| crystal | symmetry | case | method | remark | result |
|---|---|---|---|---|---|
| La2YNi | P4mm, No. 99 | (110) slab, 4.9 Å film | DFT (r2SCAN) | doubtful | near-Fermi-level density of states (DOS, window half-width ≈ 0.2 eV) 1.054 states/eV per atom |
| TiFe2Rh | F-43m, No. 216 | (110) slab, 8.3 Å film | DFT (r2SCAN) | doubtful | electron work function 4.53 eV |